Calculations on U₂Ir₃Ga (No. 194) with r2SCAN yield a net spin moment of 0.65 μB per atom.
Calculations on ZnSe₂ (No. 113) with r²SCAN+rVV10 yield a shear elastic modulus of 19 GPa and a modulus of elasticity of 46 GPa.
With r²SCAN+rVV10, we obtain for the (0001) facet of sulphotsumoite (Bi₃Te₂S) a specific surface energy of 0.15 J m-2.
With G0W0 with the Bethe-Salpeter equation (from r²SCAN), we obtain for BiTeO4 (Cc) a G0W0-BSE energy of the first direct exciton of 3.89 eV and a lowest singlet exciton binding energy based on G0W0 quasiparticle energies of 0.41 eV.
Calculations on CaAuIn (No. 62) with Ziman's formula (on r²SCAN's electron-phonon coupling, with PBEsol's spin-orbit correction) yield a temperature coefficient of the phonon-limited resistivity at room temperature (r2SCAN, with any spin-orbit correction) of 0.345 % per K.
Calculations on HfTiInN (P-3m1) with Meep, on r²SCAN yield an ER of the wire-grid polarizer (WGP) at 193 nm of 17.8 dB and a TM transmittance of the wire-grid polarizer at 193 nm of 28 %.
With r2SCAN, we obtain for the (0001) facet of ErFe₆Ge₆ (No. 191) a specific surface energy of 1.43 J m-2.
With r²SCAN+rVV10, we obtain for ErBi2O4I (P4/mmm) a density of 8.98 g/cm^3 and a decomposition energy (negative if stable) of -59 meV atom⁻¹.
Calculations on Ni₂V₄O₉ (No. 9) (temperature: 300) with Boltzmann equation in the hybrid HSE06 yield a HSE06 mean relative line width of the phonon modes at room temperature from the Peierls-Boltzmann equation of 1.63 % and a relative weight of the Wigner coherence term in κ_lat at room temperature (BTE with the HSE06 hybrid functional) of 8.16 %.
With a fit to the RPA's screening (on r²SCAN's bands), we obtain for HfO₂ (No. 29) a screening parameter of 1.52 Å⁻¹.
With r2SCAN, we obtain for LaPd₅ (No. 191) a density of 10.06 g/cm^3, a decomposition energy (negative if stable) of -36 meV atom⁻¹, a cohesive energy of 4.66 eV/atom and a N(EF) of 1.00 per eV per atom.
Calculations on Cu₂InGaS₄ (No. 82) with r2SCAN yield a shear elastic modulus of 32 GPa and a modulus of elasticity of 85 GPa.